PdNi3GeSi3 (space group R3, rhombohedral), Pd_Ni^0 defect, simulation box of 32 atoms
functional: r2SCAN
average outward displacement of the defect's nearest neighbors: 0.056 angstrom
largest host-atom relaxation distance: 0.119 angstrom

Mg4Au2Ag3 (space group P-3m1), neutral Ag vacancy (14-fold site), 36-atom cell
functional: r2SCAN
remark: doubtful: the result may have an error that comes from the set-up or the analysis
average outward displacement of the defect's nearest neighbors: -0.073 angstrom

ZrCuGa (space group P-6m2, hexagonal), Ga_Zr^0 defect (site 2 of 2), simulation box of 36 atoms
functional: r2SCAN
average outward displacement of the defect's nearest neighbors: -0.025 angstrom
largest host-atom relaxation distance: 0.107 angstrom

ZrRhCuSi2 (space group I-4m2, tetragonal), V_Cu^0 defect, simulation box of 25 atoms
functional: r2SCAN
average outward displacement of the defect's nearest neighbors: -0.079 angstrom
largest host-atom relaxation distance: 0.213 angstrom

TaWSe3Te (space group P3m1, trigonal), Se_Ta^0 defect (next to 6 Se), simulation box of 36 atoms
functional: r²SCAN+rVV10
average outward displacement of the defect's nearest neighbors: 0.173 angstrom
largest host-atom relaxation distance: 0.211 angstrom

HfMoSb4 (space group Cm), neutral Sb vacancy (next to 1 Hf, 2 Mo and 3 Sb), 48-atom cell
functional: r2SCAN
average outward displacement of the defect's nearest neighbors: -0.042 angstrom
largest host-atom relaxation distance: 0.204 angstrom

Sc2IrBiO8 (space group Cmmm, orthorhombic), V_O^0 defect (next to 1 Bi, 1 Ir and 1 Sc), simulation box of 24 atoms
functional: r2SCAN
remark: not the ground state
average outward displacement of the defect's nearest neighbors: -0.003 angstrom
largest host-atom relaxation distance: 0.498 angstrom

Fe4Co2Pt5Ni5 (space group Amm2), neutral Co-on-Pt antisite (next to 4 Fe, 4 Ni and 4 Pt), 32-atom cell
functional: r2SCAN
average outward displacement of the defect's nearest neighbors: -0.047 angstrom
largest host-atom relaxation distance: 0.059 angstrom

VCrMnGe (space group F-43m, cubic), Cr_V^0 defect, simulation box of 32 atoms
functional: r2SCAN
remark: doubtful
average outward displacement of the defect's nearest neighbors: 0.008 angstrom
largest host-atom relaxation distance: 0.018 angstrom

Cd2HgS3 (space group P3m1, trigonal), Hg_Cd^0 defect (site 2 of 2), simulation box of 24 atoms
functional: r2SCAN
average outward displacement of the defect's nearest neighbors: 0.020 angstrom
largest host-atom relaxation distance: 0.024 angstrom

BaTb2PdO5 (space group P4/mbm), neutral Pd-on-Ba antisite, 36-atom cell
functional: PBEsol
average outward displacement of the defect's nearest neighbors: 0.086 angstrom
largest host-atom relaxation distance: 0.166 angstrom

In4Sb3Se (space group I-42m, tetragonal), In_Se^0 defect, simulation box of 32 atoms
functional: r2SCAN
average outward displacement of the defect's nearest neighbors: -0.069 angstrom
largest host-atom relaxation distance: 0.221 angstrom

Ti3TaNb2Ru6 (space group P-3m1, trigonal), Ti_Nb^0 defect, simulation box of 36 atoms
functional: r2SCAN
average outward displacement of the defect's nearest neighbors: -0.021 angstrom
largest host-atom relaxation distance: 0.024 angstrom

MgScZn3 (space group P21/m, monoclinic), V_Zn^0 defect (9-fold site), simulation box of 40 atoms
functional: r2SCAN
average outward displacement of the defect's nearest neighbors: -0.015 angstrom
largest host-atom relaxation distance: 0.235 angstrom

Pb2SSe (space group Cm, monoclinic), V_S^0 defect (site 2 of 3), simulation box of 36 atoms
functional: r2SCAN
average outward displacement of the defect's nearest neighbors: -0.080 angstrom
largest host-atom relaxation distance: 0.303 angstrom

Ni2Zr3Ge4 (space group C2/m, monoclinic), V_Zr^0 defect (8-fold site), simulation box of 27 atoms
functional: r2SCAN
average outward displacement of the defect's nearest neighbors: -0.123 angstrom
largest host-atom relaxation distance: 0.203 angstrom

CsHF (space group C2/m, monoclinic), V_Cs^0 defect, simulation box of 24 atoms
functional: PBEsol
average outward displacement of the defect's nearest neighbors: 0.393 angstrom
largest host-atom relaxation distance: 1.139 angstrom

Ti5Cu2Al3 (space group P-1, triclinic), V_Cu^0 defect, simulation box of 30 atoms
functional: r2SCAN
average outward displacement of the defect's nearest neighbors: 0.013 angstrom
largest host-atom relaxation distance: 0.112 angstrom

Mg4La3Sc (space group P4/mmm, tetragonal), V_La^0 defect (next to 6 La and 8 Mg), simulation box of 32 atoms
functional: r2SCAN
average outward displacement of the defect's nearest neighbors: -0.148 angstrom
largest host-atom relaxation distance: 0.299 angstrom

Zr4PtAg (space group P4/mmm, tetragonal), Zr_Ag^0 defect, simulation box of 24 atoms
functional: r2SCAN
average outward displacement of the defect's nearest neighbors: 0.007 angstrom
largest host-atom relaxation distance: 0.035 angstrom

KNaIn2I4 (space group P2/m, monoclinic), In_Na^0 defect, simulation box of 32 atoms
functional: HSE06
average outward displacement of the defect's nearest neighbors: 0.148 angstrom
largest host-atom relaxation distance: 0.162 angstrom

Ta6Ga5 (space group P63/mmc, hexagonal), V_Ga^0 defect (next to 8 Ta), simulation box of 44 atoms
functional: r2SCAN
average outward displacement of the defect's nearest neighbors: -0.081 angstrom
largest host-atom relaxation distance: 0.210 angstrom

Ta2NbFe8Ga (space group P3m1), neutral Ta vacancy (next to 12 Fe, 1 Ga and 3 Nb), 36-atom cell
functional: PBEsol
remark: doubtful
average outward displacement of the defect's nearest neighbors: -0.044 angstrom
largest host-atom relaxation distance: 0.265 angstrom

BaMgPt2Zn (space group I-4m2), neutral Zn vacancy, 25-atom cell
functional: r2SCAN
average outward displacement of the defect's nearest neighbors: 0.235 angstrom
largest host-atom relaxation distance: 0.238 angstrom